Calculated properties

crystal & case & functional & remark & result \\
\hline
gaseous Rh(dmae) & name: (2-dimethylaminoethoxo)rhodium & CCSD(T)//ωB97X-D3(BJ) & not checked against measurements; a ground state's spin is unsure & vertical ionization energy 6.43 eV; adiabatic ionization energy 6.18 eV; adiabatic electron affinity 0.49 eV; anion vertical detachment energy 0.69 eV \\
gaseous Al(OH)(Me-amd)2 & name: bis(N,N'-dimethylacetamidinato)(hydroxo)aluminium & PBE0-D3(BJ)//ωB97X-D3(BJ) & not checked against measurements & vertical ionization energy 7.15 eV; adiabatic ionization energy 6.91 eV \\
gaseous YCl2(NHtBu) & name: (tert-butylamido)dichloroyttrium & PBE0-D3(BJ)//ωB97X-D3(BJ) & not checked against measurements & vertical ionization energy 8.64 eV; adiabatic ionization energy (the cation is rearranged) 7.88 eV; vertical electron affinity 0.92 eV; adiabatic electron affinity 1.03 eV; anion vertical detachment energy 1.39 eV \\
gaseous Sc(NH2)(OEt)2 & name: amidodiethoxoscandium & B2GP-PLYP-D3(BJ)//ωB97X-D3(BJ) & not checked against measurements & vertical ionization energy 8.81 eV; adiabatic ionization energy 8.15 eV; adiabatic electron affinity 0.19 eV; anion vertical detachment energy 0.39 eV \\
gaseous Mo(EtCp) & name: (ethylcyclopentadienyl)molybdenum & CCSD(T)//ωB97X-D3(BJ) & - & vertical ionization energy 6.01 eV; adiabatic electron affinity 1.12 eV \\
gaseous PdCp(allyl) & name: (allyl)(cyclopentadienyl)palladium & CCSD(T)//ωB97X-D3(BJ) & not checked against measurements & vertical ionization energy 7.24 eV; adiabatic ionization energy 6.98 eV; adiabatic electron affinity (the anion is rearranged) 0.32 eV; anion vertical detachment energy (the anion is rearranged) 1.22 eV \\
gaseous Mn(MeCp)(CO) & name: carbonyl(methylcyclopentadienyl)manganese & CCSD(T)//ωB97X-D3(BJ) & not checked against measurements; spin-contaminated & vertical ionization energy 6.34 eV; vertical electron affinity 0.20 eV; adiabatic electron affinity 0.67 eV; anion vertical detachment energy 0.90 eV \\
gaseous CrCp(NH2) & name: amido(cyclopentadienyl)chromium & B2GP-PLYP-D3(BJ)//ωB97X-D3(BJ) & not checked against measurements; spin-contaminated & vertical ionization energy 6.86 eV \\
gaseous HfCl3(OEt) & name: trichloro(ethoxo)hafnium & CCSD(T)//ωB97X-D3(BJ) & not checked against measurements & vertical ionization energy 11.32 eV; adiabatic ionization energy 10.56 eV; adiabatic electron affinity 0.60 eV; anion vertical detachment energy 1.94 eV \\
gaseous ScCl2(NEt2) & name: dichloro(diethylamido)scandium & r²SCAN-D4//ωB97X-D3(BJ) & not checked against measurements & vertical ionization energy 8.09 eV; adiabatic ionization energy 7.61 eV; vertical electron affinity 0.40 eV; adiabatic electron affinity 1.12 eV; anion vertical detachment energy 1.34 eV \\
gaseous Ti(vinyl)(NMe2)3 & name: tris(dimethylamido)(vinyl)titanium & PBE0-D3(BJ)//ωB97X-D3(BJ) & not checked against measurements & vertical ionization energy 7.55 eV; adiabatic ionization energy (the cation is rearranged) 6.90 eV; adiabatic electron affinity 0.50 eV; anion vertical detachment energy 1.00 eV \\
gaseous WCl4(OiPr)2 & name: tetrachlorodiisopropoxotungsten & ωB97M-V//ωB97X-D3(BJ) & not checked against measurements & vertical ionization energy 10.31 eV \\
gaseous AsMe2(NHtBu) & name: (tert-butylamino)dimethylarsine & PBE0-D3(BJ)//ωB97X-D3(BJ) & not checked against measurements & vertical ionization energy 8.12 eV; adiabatic ionization energy 7.25 eV \\
gaseous TaCl4(NiPr2) & name: tetrachloro(diisopropylamido)tantalum & ωB97M-V//ωB97X-D3(BJ) & not checked against measurements & vertical ionization energy 9.19 eV; vertical electron affinity 1.78 eV; adiabatic electron affinity 2.07 eV; anion vertical detachment energy 2.31 eV \\
gaseous IrOF & name: fluorooxoiridium & B2GP-PLYP-D3(BJ)//ωB97X-D3(BJ) & not checked against measurements; this method's vertical and adiabatic electronic energies are in an impossible order, so at least one is poor & vertical ionization energy 10.62 eV \\
gaseous SnMe3(NCO) & name: (isocyanato)trimethyltin & CCSD(T)//ωB97X-D3(BJ) & not checked against measurements & vertical ionization energy 9.91 eV; adiabatic ionization energy 9.25 eV; adiabatic electron affinity 0.16 eV; anion vertical detachment energy 2.04 eV \\
gaseous Co(CO)2(NO)(py) & name: dicarbonyl(nitrosyl)(pyridine)cobalt & r²SCAN-D4//ωB97X-D3(BJ) & not checked against measurements & vertical ionization energy 7.29 eV; adiabatic ionization energy 7.10 eV; vertical electron affinity 0.54 eV; adiabatic electron affinity (the anion is in loosely held pieces) 1.13 eV \\
gaseous WCl5(NMe3) & name: pentachloro(trimethylamine)tungsten & r²SCAN-D4//ωB97X-D3(BJ) & not checked against measurements & vertical ionization energy 7.72 eV; adiabatic ionization energy 7.64 eV; vertical electron affinity 2.65 eV; adiabatic electron affinity 2.95 eV; anion vertical detachment energy 3.07 eV \\
gaseous BCl2(hmds) & name: (bis(trimethylsilyl)amino)dichloroborane & PBE0-D3(BJ)//ωB97X-D3(BJ) & - & vertical ionization energy 9.00 eV \\
gaseous Mo(EtCp)H2 & name: (ethylcyclopentadienyl)dihydridomolybdenum & CCSD(T)//ωB97X-D3(BJ) & not checked against measurements & vertical ionization energy 7.60 eV; adiabatic ionization energy (the cation is rearranged) 6.43 eV; vertical electron affinity 0.79 eV \\
gaseous InMe2(NC4H8) & name: dimethyl(pyrrolidino)indium & CCSD(T)//ωB97X-D3(BJ) & not checked against measurements & vertical ionization energy 7.51 eV; adiabatic ionization energy 6.85 eV; adiabatic electron affinity 0.38 eV; anion vertical detachment energy 1.11 eV \\
gaseous ZnMe2(OMe2) & name: (dimethyl ether)dimethylzinc & CCSD(T)//ωB97X-D3(BJ) & not checked against measurements & vertical ionization energy 8.83 eV; adiabatic ionization energy 7.95 eV \\
gaseous TeH(NEt2) & name: (diethylamido)hydridotellurium & B2GP-PLYP-D3(BJ)//ωB97X-D3(BJ) & not checked against measurements & vertical ionization energy 8.16 eV; adiabatic electron affinity (the anion is in loosely held pieces) 0.63 eV; anion vertical detachment energy (the anion is in loosely held pieces) 2.27 eV \\
gaseous PPhCl2 & name: dichloro(phenyl)phosphine & CCSD(T)//ωB97X-D3(BJ) & not checked against measurements & vertical ionization energy 9.55 eV; adiabatic ionization energy 8.68 eV; vertical electron affinity 0.03 eV; adiabatic electron affinity 1.09 eV; anion vertical detachment energy 3.50 eV \\
gaseous Te(NH2)(NHtBu) & name: amido(tert-butylamido)tellurium & r²SCAN-D4//ωB97X-D3(BJ) & not checked against measurements & vertical ionization energy 7.82 eV; adiabatic electron affinity 0.50 eV; anion vertical detachment energy 1.51 eV \\
gaseous MnCp(CO)2(NH3) & name: amminedicarbonyl(cyclopentadienyl)manganese & B2GP-PLYP-D3(BJ)//ωB97X-D3(BJ) & not checked against measurements & vertical ionization energy 7.15 eV \\
gaseous ScCl2(OtBu) & name: (tert-butoxo)dichloroscandium & B2GP-PLYP-D3(BJ)//ωB97X-D3(BJ) & not checked against measurements & vertical ionization energy 10.56 eV; adiabatic ionization energy 9.65 eV; vertical electron affinity 0.89 eV; adiabatic electron affinity 1.12 eV; anion vertical detachment energy 1.37 eV \\
gaseous Hf(SiH3)(NMe2)3 & name: tris(dimethylamido)(silyl)hafnium & B2GP-PLYP-D3(BJ)//ωB97X-D3(BJ) & not checked against measurements & vertical ionization energy 8.19 eV; adiabatic ionization energy 7.40 eV \\
gaseous La(NEtMe)2(OH) & name: bis(ethylmethylamido)(hydroxo)lanthanum & r²SCAN-D4//ωB97X-D3(BJ) & not checked against measurements & vertical ionization energy 6.51 eV; adiabatic ionization energy 6.22 eV; vertical electron affinity 0.33 eV; adiabatic electron affinity 0.44 eV; anion vertical detachment energy 0.58 eV \\
gaseous Al(CH2Ph)Cl2 & name: (benzyl)dichloroaluminium & CCSD(T)//ωB97X-D3(BJ) & - & vertical ionization energy 8.79 eV; adiabatic ionization energy 8.36 eV \\
gaseous As(NH2)(NHtBu)2 & name: aminobis(tert-butylamino)arsine & ωB97M-V//ωB97X-D3(BJ) & not checked against measurements & vertical ionization energy 7.63 eV; adiabatic ionization energy 7.37 eV \\